Calculated properties

compound  symmetry  case  observed  functional  remark  result
LaO3  Cmcm  -  -  r²SCAN  -  enthalpy of formation -2.28 eV per atom
cotunnite HfO2  -  substitutional Sr on the Hf site, 1 out of 16  undoped HfO2 (amorphous): band gap = 5.7 eV (electron energy loss spectroscopy)  GGA-PBEsol  -  calculated width of the largest electronic gap close to EF 3.269 eV; calculated energy of the lowest unoccupied state relative to the highest occupied state 0.000 eV
YMoN3  Cmcm  substitutional S on the N site (3-fold site), 16.7% S doping  -  optPBE-vdW  -  calculated energy of the lowest unoccupied state relative to the highest occupied state 0.000 eV
orthorhombic LaTaO4  -  substitutional Br on the O site (site 3 of 4), 1 out of 16  -  GGA-PBEsol  -  ΔE_sub 5.20 eV
Ru2CoNi3Al6  P4mm  -  -  r²SCAN  -  density of states within about 0.4 eV of the Fermi energy 0.405 states/eV per atom
BaMgAsH  P3m1  -  -  LDA  doubtful: it includes the strain energy of another functional's geometry  enthalpy of formation -0.91 eV per atom
ScPtCu  I4mm  (100) facet, 8.4 Å thick  -  r²SCAN  -  density of states within about 0.2 eV of the Fermi energy 0.420 states/eV per atom
MgZn2WO6  R3  substitutional Cu on the Zn site (3-fold site), 1 out of 8  -  r2SCAN+D3(BJ)  doubtful: the run may have ended in a false, metastable or unconverged electronic or spin state  ΔE_sub 2.61 eV